Task: estimate the rigid-ion Morse (force field) result for GeSnO$_{4}$ (space group P2$_{1}$/c) (+0.8% biaxial strain parallel to (001)).
Answer: strain-induced change in total energy 1.933 meV atom⁻¹ and average in-plane stress (σ$_{xx}$ + σ$_{yy}$)/2 (tensile > 0) 3.594 GPa